In2Ga2Se3Te [Pm], two-dimensional structure, 3-layer
functional: vdW-DF2
remark: doubtful
ionization energy: 5.83 eV

Rb2OsO4 [I-42m], (101) surface, 10.2 Å film
functional: PBEsol
ionization energy: 4.44 eV

La2Ti2O7, (110) film, about 12 Å thick (on the ordered crystal's own axes), with S for the outermost O
functional: r2SCAN
ionization energy: 6.54 eV

In3Al2P2As3 [Imm2], (100) surface, 4.1 Å film
functional: HISS
ionization energy: 5.96 eV

SnSi2Ge3 [C2/m], (110) facet, slab thickness 7.9 Å, H-passivated
functional: PBEsol
ionization energy: 4.50 eV

CsGeBiBr6 [P312], (11-20) surface, 3.6 Å film
functional: PBEsol
ionization energy: 6.10 eV

HfZrTi2S8, Sn incorporated on the Ti sublattice (Sn_{Ti}) in a sheet, site fraction 1/6
functional: r2SCAN
ionization energy: 6.55 eV

Mg2CdHgSe4 [P3m1], (11-20) facet, film thickness 6.4 Å
functional: HSEsol
ionization energy: 6.37 eV

LiMgBN2 [I-4m2], (100) facet, film thickness 3.8 Å
functional: revTPSS
ionization energy: 4.69 eV

Cs2SCl4Br2 [I4/mmm], (101) surface, 11.9 Å film
functional: r2SCAN
ionization energy: 6.35 eV

ScTaCo2Bi2 [Pmn2_1], (100) facet, film thickness 8.6 Å
functional: HISS+SOC
ionization energy: 4.37 eV

RbAgI2 [I-4m2], (100) facet, film thickness 9.0 Å
functional: TM
ionization energy: 5.33 eV

PbSnSTe [Cm], (010) facet, film thickness 6.4 Å
functional: PBEsol
ionization energy: 4.37 eV

RbGaPH [P3m1], (11-20) surface, 5.9 Å film
functional: MS1
ionization energy: 3.53 eV

CdO [I4/mcm], (110) surface, 10.8 Å film
functional: N12-SX
ionization energy: 5.30 eV

RbLiSe [P4/nmm], (100) facet, film thickness 6.8 Å
functional: PBEsol
ionization energy: 4.03 eV

Cd4SSe3 [C2/m], (010) facet, film thickness 7.9 Å
functional: r2SCAN+SOC
ionization energy: 5.29 eV

Fr2RbLuF6 [Fm-3m], (110) facet, film thickness 13.6 Å
functional: PBEsol
ionization energy: 6.33 eV

ZrSe2Cl2, F incorporated on the Cl sublattice (F_{Cl}) in a sheet, dopant: F, 25%
functional: LDA
remark: doubtful
ionization energy: 5.98 eV

TiGeN2O [Cc], (010) surface, 6.0 Å film
functional: AM05
ionization energy: 5.11 eV

RbTlAu2I4 [I222], (001) facet, film thickness 8.7 Å
functional: optB88-vdW
remark: doubtful: the result may owe much to the strain of another method's geometry
ionization energy: 5.93 eV

K4AgCl5 [I4], (100) surface, 9.5 Å film
functional: HSE06
ionization energy: 6.14 eV

CaS2O6, two-dimensional structure
functional: r2SCAN
ionization energy: 8.55 eV

HgGa4P4Se [R3m], (11-20) facet, film thickness 7.8 Å
functional: optB88-vdW
ionization energy: 5.53 eV